Formula	Functional	Remark	Result
a single Cu adatom on Cu(111) with Sb in a quarter of its top layer	DFT (PBEsol)	not checked against measurements; the added element's arrangement is assumed	ΔE_hop, easy direction 0.307 eV; Ea (exchange mechanism, adatom with surface atom) 0.782 eV
Cu/Ru(0001) (single adatom, 1 ML H in fcc hollows)	r2SCAN+rVV10	this method missed its lab check on barriers	ΔE_hop, easy direction 0.317 eV